AgI [F-43m, cubic] by DFT-PBEsol → highest zone-center phonon frequency of the computed cell 122.2 cm-1
ordered Ba0.5Ca0.5Cu2O2 [I-4m2, tetragonal] by MACE-MPA-0+D3(BJ) (machine-learned potential) → highest zone-center phonon frequency of the computed cell 595.7 cm-1